gaseous Ir(OH)2, name: dihydroxoiridium
functional: G0W0@ωB97X-D3(BJ)//ωB97X-D3(BJ)
remark: not checked against measurements; a ground state's spin is unsure; spin-contaminated
electron binding energy of occupied level 1, numbered downward from the highest with degenerate levels taken together: 9.0 eV
electron binding energy of occupied level 2, numbered downward from the highest with degenerate levels taken together: 9.2 eV
electron binding energy of occupied level 3, numbered downward from the highest with degenerate levels taken together: 9.3 eV
electron binding energy of occupied level 4, numbered downward from the highest with degenerate levels taken together: 9.5 eV
electron binding energy of occupied level 5, numbered downward from the highest with degenerate levels taken together: 9.8 eV
electron binding energy of occupied level 6, numbered downward from the highest with degenerate levels taken together: 12.5 eV

luzonite-type AlGa3As4, Bi atom occupying an Al lattice site, chemically ordered alloy
functional: r2SCAN with HSE06 band edges
E_ZPL (hole capture, initial charge 0): 0.90 eV
E_rel (h⁺ capture at q = 0): 0.09 eV
free-to-bound emission linewidth at room temperature (hole capture in charge state 0): 0.16 eV

4H-SiC (P63mc), Ta on C's site, 4H polytype, quasi-cubic (k) C site, charge +3, Ta relaxed off the site, like an interstitial beside a vacancy, no free-carrier scattering, 1e20 defects/cm³, 300 K, relaxation-time approximation
functional: r2SCAN + T-matrix and Boltzmann transport
remark: this method missed its lab check on dopants that give free carriers; the defect's scattering is probably a little low
upper cutoff frequency for 50% of the cumulative phonon thermal conductivity: 2.1 THz
MFP below which phonons contribute 50% of the lattice thermal conductivity: 1200 nm

WS2, sulfur recoil atom, 2H stacking, 3 W nearest neighbours, 0 K, 168-atom cell with r2SCAN+rVV10 lattice parameters, initial velocity roughly 3° from [11-20], at 47° to a bond, line of flight passing 0.2 Å from the S atom 3.2 Å ahead, individual trajectory for a 24.8 eV recoil
functional: PBEsol on r2SCAN geometries
remark: not checked against measurements
total formation energy of the relaxed residual defects: 6.04 eV

amorphous In-Ga-Zn oxide (In:Ga:Zn = 1:1:2), In atom (bonded to 4 O; 3.74 Å from the defect) at an O vacancy (charge +2; the missing O was bonded to 2 Ga and 1 Zn; nearest metals Zn at 2.6 Å, Ga at 2.9 Å, Ga at 3.0 Å, Zn at 3.1 Å and Zn at 3.2 Å)
functional: r2SCAN
remark: such values missed their lab check, which had only other elements; a learned potential made the glass; includes a lasting rearrangement of the glass
nuclear quadrupole interaction constant C_Q(¹¹⁵In): 267 MHz
EFG asymmetry parameter η: 0.87

adsorbate-free Rh (111) facet, surface Rh atom (bonded to 9 Rh, and to Ta of the adsorbate; 0.1 Å above the adsorbate-free surface's top heavy atom) beside the adsorbed product of the step TaCl5 → TaCl4* + Cl*, areal coverage of 1.01 per square nanometer
functional: r2SCAN on r2SCAN+rVV10 geometries
remark: the product may have lower forms
ground-state QTAIM charge of Rh: -0.31 e
atoms-in-molecules (AIM) charge on Rh with the core vacancy present and its charge counted: -0.39 e

amorphous SiO2 surface carrying 4.1 × 10¹⁴ OH/cm², band of the C-C stretch of CH3 bonded to C (mixed with the rock of CH3 bonded to C; N-C stretch of CH3 bonded to N; the higher in wavenumber of 2 such; one mode per cell) at the reacting site after the step (O)2Hf(NEtMe)2* + H2O → (O)2Hf(NEtMe)(OH)* + HNEtMe (earlier: Hf(NEtMe)4 binds at O-H and loses NEtMe as HNEtMe, then the grafted group loses NEtMe as HNEtMe to another O-H), slab model with a cell area of 1.5 nm²
functional: rev-vdW-DF2
remark: not checked against measurements; one small patch, and a learned potential made the glass; the product may have lower forms
infrared intensity per cell for polarization perpendicular to the surface: 49 km/mol

clean Ge(100)-p(2×2) surface with asymmetric dimers, N atom (in C2H6N; bonded to 2 C, and to Ge of the surface) of the adsorbed product of the step Ta(NMe2)5 → Ta(NMe2)4* + NMe2*, areal coverage of 0.78 per square nanometer
functional: r2SCAN ΔSCF on r2SCAN+rVV10 geometries
remark: not checked against measurements; the product may have lower forms
nitrogen 1s core-level binding-energy shift relative to N bonded to 2 C and Ta in gaseous Ta[N(CH3)2]5, mean of 5 atoms of this kind: -0.04 eV
initial-state effect on the N 1s CLBE shift, referenced to N bonded to 2 C and Ta in Ta(NMe2)5 vapor, mean over 5 such atoms: 1.54 eV
ΔE_FS(N 1s) relative to N bonded to 2 C and Ta in gaseous Ta(NMe2)5, mean over 5 such atoms: -1.58 eV

amorphous In-Ga-Zn-O (In:Ga:Zn = 2:1:3), O atom (bonded to 4 Zn; 3.19 Å from the defect) at an O vacancy holding one H (charge -1; as H on metal; the missing O was bonded to 1 In and 3 Zn; nearest metals Zn at 2.0 Å, Zn at 2.2 Å, In at 2.2 Å, Zn at 2.4 Å and Zn at 3.2 Å)
functional: HSE06 on r2SCAN geometries
remark: such values missed their lab check; a learned potential made the glass; it may ionize in a larger cell; metals trap two of the electrons, and in HSE06 such forms are almost never as stable as charge +1
¹⁷O quadrupolar coupling constant C_Q: -1.82 MHz

Si30B8O72 model of borosilicate glass with four B for every 15 Si, one HF molecule, at one cell's bottleneck, in a ring of 6 Si, 1 B and 7 O atoms, centred 2.13 Å from the nearest atom of the undisturbed glass, closest contact H to O 1.59 Å
functional: PBE0-D3(BJ) on r2SCAN+rVV10 geometries
remark: not checked against measurements; the glass is a bond-switching model; one of the path's saddles is unconfirmed, so the barrier may be too low
E_a for permeation (highest transition state on the easiest route through the glass vs. the free gas): 0.12 eV
percolation barrier for diffusion through the glass, measured from the deepest site: 0.58 eV

β-Si3N4(0001) surface with 6.0 NH2 groups and 6.0 NH groups per nm², etch step (*N)2(*NH)Sn(NH2) + HF(g) + H2O(g) → (*N)2(*NH)SnF + H2O(g) + NH3(g) (HF replacing NH2, with H2O as the proton's relay; Sn in place of the reacting Si atom), lateral cell size: 1.50 nm²
functional: HSE06-D3(BJ)//r2SCAN+rVV10
remark: r2SCAN+rVV10 missed its lab check on barriers; a proton is already shared or passed in the adsorbed state
E_act (adsorbed reactants → TS): 0.42 eV

bare wurtzite ZnO(10-10), ordered monolayer of the alcohol C18H38O (R-OH → RO* + H*, R = octadecyl, H* on a surface anion), areal density 3.98 nm⁻², 2-molecule supercell
functional: rev-vdW-DF2
remark: this kind of calculation missed its lab check; protons moved, so the layer isn't quite the equation's product
monolayer height, measured from the uncoated surface's highest atom to the molecules' highest atom with H omitted: 17.1 Å

CH2CHC adsorbate on Pt(111)
functional: rev-vdW-DF2
net Bader charge of the adsorbate: -0.13 e
work function change upon adsorption at one adsorbate per 1.29 nm²: -0.51 eV
maximum harmonic vibrational wavenumber of the adsorbate: 3039 1/cm

gas-phase dissociative ionization e⁻ + Ti(CH2tBu)Cl3 → TiCl3⁺ + CH2tBu + 2 e⁻
functional: PBE0-D3(BJ)//ωB97X-D3(BJ)
remark: not checked against measurements
thermodynamic threshold (T = 0 K): 11.06 eV

amorphous In-Ga-Zn-O (In:Ga:Zn = 1:4:1), Ga atom (bonded to 4 O; 3.72 Å from the defect) at an O vacancy (charge 0; the missing O was bonded to 1 In, 2 Ga and 1 Zn; nearest metals Ga at 1.5 Å, Zn at 1.8 Å, In at 2.3 Å, Ga at 2.8 Å and Zn at 3.1 Å)
functional: LAK on r2SCAN geometries
remark: such values missed their lab check; a learned potential made the glass
⁷¹Ga quadrupolar coupling constant C_Q: 5.2 MHz

bare MgO(100) surface, surface Mg atom (bonded to 5 O, and to F of the adsorbate; level with the adsorbate-free surface's top heavy atom) beside intact adsorbed hexafluoroacetylacetone (enol), areal coverage of 0.71 per square nanometer
functional: PBEsol ΔSCF on r2SCAN+rVV10 geometries
remark: its lab check passed, but had no case like this; its calibration, in a metal, may not carry over; at best metastable, as a reacted form is lower; a bond of the surface opens
E_B(Mg 2p3/2) (adsorbate-free surface E_vac = 0, calibrated to one experimental line): 53.99 eV

(001)-oriented polar orthorhombic HfO2 (space group Pca2_1) between short-circuited (110)-oriented molybdenum electrodes, 8 cation planes thick, bcc Mo strained to fit the film, abrupt single-domain model, polarization counted from cubic fluorite, with 1 O added for each outermost cation at its top interface
functional: RPBE on r2SCAN+rVV10 geometries
remark: not checked against measurements; such voltages were far off in lab checks, mostly with the wrong sign
built-in voltage V_bi (top minus bottom electron barrier, D = 0): 0.01 V

sinoite (Si2N2O), N-site vacancy (VN), charge +3, atom: Si with 2 O at 1.59 to 1.93 Å, 2 N at 1.68 to 1.70 Å and 1 Si at 2.45 Å, 2.7 Å from the defect
functional: r2SCAN
remark: metastable, as the same atoms form a lower defect; a lower, rearranged state exists
Si Bader charge q (ground state): 3.10 e
Bader charge difference Δq of Si (defective minus pristine crystal): -0.03 e

the aqueous cleavage of the Si-O bond of Si(OH)F2-OSiH3 (a cluster model of SiO2) by acetic acid, 3 further explicit waters, etchant at 1 mol/L, associative path
functional: ωB97M-V/SMD//B3LYP-D4
remark: this method missed its lab check
ΔE_el(separated reactants → product complex): -23.0 kJ/mol

trigonal Ta2N (P-31m), Ga solute, chemical potentials bounded by the elemental phases or spontaneous vacancy formation, competing compounds not considered
functional: PBEsol on r2SCAN geometries
remark: not checked against measurements
activation energy for interstitial diffusion at equilibrium under Ta-rich conditions, referenced to the most stable site: 4.63 eV
activation energy for interstitial diffusion at equilibrium under N-rich conditions, referenced to the most stable site: 6.21 eV

acac dissociation from adsorbed Al(acac)(CH3)2 to Al(CH3)2* + acac* on Ni(111), acac: acetylacetonate
functional: RPBE//rev-vdW-DF2
remark: a pose with a barely broken bond is lower; DFT didn't follow the whole path; the reactant is unbound in this method, so this means little
activation energy from the adsorbed reactant: 0.80 eV

one Br atom on free-standing graphene with a divacancy whose 4 rim atoms each carry one H
functional: rev-vdW-DF2 on r2SCAN+rVV10 geometries
remark: barely checked against measurements
E_b (most stable site, vs. free atom, positive when bound): 1.08 eV
deepest-site binding energy relative to ½ Br2 (negative if favourable): 0.16 eV
energy relative to an adatom on the pristine sheet, at its deepest site: -0.22 eV

step CH3CH2I* → C2H5* + I* on hfac-precovered Ir(111) (1.9 hfac/nm²), 1.61 nm² cell, hfac: hexafluoroacetylacetonate
functional: harmonic transition-state theory on RPBE//rev-vdW-DF2
remark: further bonds break past the saddle
log10 of the reverse reaction rate per site in s⁻¹ at unit coverages and 300 °C: 2.7

bixbyite In2O3, vacancy–F complex (V_In–F_i), at the In site with 6 O neighbors (average distance 2.19 Å), spin moment 1 μB in the -1 charge state and 0 μB in the -2 charge state
functional: r2SCAN
remark: one charge is never the lowest (negative U); the same atoms are lower as another defect; it has rearranged away from the named sites; this method missed its lab check
charge-state transition level (-/2-) referenced to the VBM: 0.73 eV
charge-state transition level (-/2-) under the CBM: 0.93 eV

elementary step MoOCl3* → MoCl3* + O* on Al-covered Mo(110) with 14.3 preadsorbed Al atoms per nm², periodic surface cell of 1.12 square nanometres
functional: RPBE//rev-vdW-DF2
remark: further bonds break past the saddle
apparent activation barrier, referenced to the gas-phase reactant: -1.60 eV
transition-state energy relative to that on the clean surface, both referenced to the gas phase: 1.12 eV

cubic Al3Sc (Pm-3m), P randomly substituted for Al, 16% of Al sites, equivalent to 12.0 per 100 total lattice sites, no thermal vibrations, isotropic average
functional: LDA + Kubo-Greenwood on PBEsol geometries
residual (zero-temperature) resistivity: 80.5 uOhm cm
residual electrical resistivity normalized by defect concentration: 6.7 μΩ cm per % of sites

SiH2Cl2 + CH3SH → SiH2ClSCH3 + HCl (gas-phase protonolysis)
functional: PW6B95-D3(BJ)//ωB97X-D3(BJ)
reaction enthalpy ΔH_r (298 K): 31.0 kJ/mol

an O vacancy near the interface of SiO2 on the polar faces of Al0.25Ga0.75N, 4.4 Å into the amorphous SiO2 from interface 1, the metal face, (0001), of Al0.25Ga0.75N against SiO2, at a site bonded to 2 Si
functional: r2SCAN
remark: one site in one model; shallow levels aren't counted; includes a wider rearrangement of the stack
equilibrium charge state with E_F = E_VBM of Al0.25Ga0.75N: 2 e
stable charge q at the Al0.25Ga0.75N conduction-band edge Fermi level position: 0.00 e

amorphous oxide of Ga and Zn in the atomic ratio 1:5, Zn atom (neighbours O at 1.97, 2.01 and 2.07 Å; H at 1.62 Å; nearest metal Zn at 2.82 Å; 1.62 Å from the defect) at interstitial H (charge -1; as H on metal; nearest metals Zn at 1.6 Å, Zn at 1.7 Å, Zn at 2.5 Å, Zn at 3.0 Å and Ga at 3.0 Å)
functional: LAK on r2SCAN geometries
remark: such values missed their lab check; a learned potential made the glass; usually not the lowest form at this charge; includes a lasting rearrangement of the glass
⁶⁷Zn C_Q: -17.3 MHz
EFG asymmetry parameter η: 0.73

a Si vacancy near the interface of Si4O5N2 on Si(001), 3.4 Å into the Si from interface 1, at a site bonded to 4 Si
functional: TASK
remark: one site in one model; one charge is only metastable; the defect moves or rebonds away from this site; a nearby site is lower; a lower state of another sort isn't counted; not converged with the cell's size; the same calculation in HSE06 missed its lab check
thermodynamic transition level ε(-2/-3) relative to the Si valence band maximum: 1.29 eV

exit-channel complex of the gas-phase HfI4 + SiHCl3 → Hf(SiCl3)I3 + HI silylation, calculated as a singlet
functional: ωB97X-D3(BJ)
hydrogen–iodine distance for the bond that the reaction forms: 1.61 Å
Mayer bond order for the hydrogen–iodine bond established in the course of the reaction: 0.95

the aqueous cleavage of the Hf-O bond of Hf(OSiH3)2(OH)-OSiH3 (a cluster model of a silicate of Hf) by HF, 3 further explicit waters, etchant at 1 mol/L, a path on which the metal first binds the new group
functional: ωB97M-V/SMD//B3LYP-D4
remark: this method missed its lab check; includes the metal's uptake of water; the metal may hold too few waters; forms with a further bridge, which can be much lower, were left out
G(product complex) − G(separated reactants) at 25 °C: -69.5 kJ/mol